First-principles data

(001)-oriented HfZr2 surface (space group #63) by r²SCAN => γ_surf 1.8 J/m²
PbHgF4 (space group #70) by r²SCAN => formation energy from the elements -2.1 eV atom⁻¹